Computed values

| crystal | case | functional | remark | total electron ionization cross section at 100 eV [Å²] | total electron ionization cross section at 200 eV [Å²] | total electron ionization cross section at 500 eV [Å²] | total electron ionization cross section at 1000 eV [Å²] |
|---|---|---|---|---|---|---|---|
| gaseous InF3(thf) | name: trifluoro(tetrahydrofuran)indium | binary-encounter-Bethe (BEB) theory on G0W0 levels//ωB97X-D3(BJ) | not checked against measurements | 18.9 | 16.5 | 10.4 | 6.55 |
| gaseous LaCl3(py) | name: trichloro(pyridine)lanthanum | binary-encounter-Bethe (BEB) theory on G0W0 levels//ωB97X-D3(BJ) | not checked against measurements | 27.6 | 21.5 | 12.4 | 7.45 |